Computed values

B2 IrAl (Pm-3m), (110) surface, 6.3 Å film by PET-OMat-S (machine-learned potential) => specific surface energy 1.9 J m⁻²
Ag3AsS4 (P-43m), As-site Ge, sublattice concentration 1/4 by LDA (remark: doubtful) => electronic density of states near the Fermi level (within about 0.4 eV) 0.236 states/eV per atom